Simulation summary

According to r2SCAN, Na₂Li₈O₅ (P4/nmm) has an E_f of -1.85 eV atom⁻¹.
At the r2SCAN level, KBa4Hf5N10 (P4/n) shows an E_f of -1.44 eV atom⁻¹.
According to r²SCAN+D4, TaTeSe (Cm) has an E_f of -0.69 eV atom⁻¹.
At the PBEsol level, RbLa4InTe4 (P2/m) shows an E_f of -1.27 eV atom⁻¹.
At the r²SCAN+U level, beta′-europium molybdate shows an E_f of -2.41 eV atom⁻¹.
At the r²SCAN+rVV10 level, BaTa₂₄Re₁₀Ge₄ (P4/mmm) shows an E_f of -0.35 eV atom⁻¹.
At the r2SCAN level, FeB2 (Pmma) shows an E_f of -0.09 eV atom⁻¹.
According to r2SCAN, TaVN₂ (P-6m2) has an E_f of -1.29 eV atom⁻¹.
At the r²SCAN+rVV10 level, Li₆Cd₂ZnSi₃Se₁₂ (I-4) shows an E_f of -0.95 eV atom⁻¹.
According to r2SCAN, In₈W₇Se₁₄S₈ (P-6) has an E_f of -0.68 eV atom⁻¹.
At the HSE06 level, CaCdSi2N4 (I-4) shows an E_f of -0.94 eV atom⁻¹.
At the r2SCAN level, LiZr₂N₃ (C2/m) shows an E_f of -1.66 eV atom⁻¹.
At the r2SCAN level, RbCu3Te2 (P-3m1) shows an E_f of -0.32 eV atom⁻¹.
According to r2SCAN, Ti₂WSi₆ (C222) has an E_f of -0.47 eV atom⁻¹.
At the r2SCAN level, Be₁₅Al₄O₂₁ (Cm) shows an E_f of -3.01 eV atom⁻¹.
According to r2SCAN, KLiGeAs₂ (I-4m2) has an E_f of -0.49 eV atom⁻¹.
According to r2SCAN, Na₅VWS₈ (P-4) has an E_f of -1.11 eV atom⁻¹.
At the r2SCAN level, Ti₄TaC₂N₃ (Immm) shows an E_f of -1.51 eV atom⁻¹.
At the HSEsol level, Be₆Ga₈AlSi₆B₃N₂₄ (P1) shows an E_f of -1.09 eV atom⁻¹.
According to r2SCAN, VCrB₈ (Pmmm) has an E_f of -0.29 eV atom⁻¹.
At the r2SCAN level, Ni₁₃Pd₂ (P-1) shows an E_f of 0.10 eV atom⁻¹.
According to r2SCAN, IrVO₄ (Cmmm) has an E_f of -1.76 eV atom⁻¹.
At the r2SCAN level, Li2GaAlSi4As8 (P-4) shows an E_f of -0.34 eV atom⁻¹.
According to HSEsol, BAs₃O₆ (P-1) has an E_f of -1.55 eV atom⁻¹.